rock salt Al0.67Sc0.33N with C on 2.08% of the anion sites and O on 2.08% of the anion sites, stress-free, one quasi-random Al32Sc16CN46O cell
functional: LDA
remark: the same calculation in r2SCAN+rVV10 missed its lab check
total energy difference with respect to the wurtzite phase: 10.3 meV per formula unit